r²SCAN+rVV10 run on tetragonal (P42/nmc) phase of Hf₀.₅Zr₀.₅O₂ doped with Sm on 18.8% of cation sites, with 4.69% of the O sites vacant for charge compensation, σ = 0, single SQS configuration, Hf₁₃Zr₁₃Sm₆O₆₁ (remark: the tetragonal cell is distorted, and is tetragonal only on average; nearer to cubic than to tetragonal) finished: ρ = 8.139 g/cc, effective polar phonon frequency = 256 cm-1
RPBE + dilute-defect thermodynamics run on CuAl₂ (space group I4/mcm, no. 140), V_Al (remark: the same calculation in r2SCAN missed its lab check on diffusion in compounds) finished: Arrhenius formation energy at 300 °C at exact stoichiometry = 1.14 eV, effective defect formation energy E_f,eff from the local Arrhenius slope of concentration at 300 °C, off-stoichiometric with 0.2 at.% excess Al = 1.34 eV, effective defect formation energy E_f,eff from the local Arrhenius slope of concentration at 300 °C, off-stoichiometric with 0.2 at.% excess Cu = 0.95 eV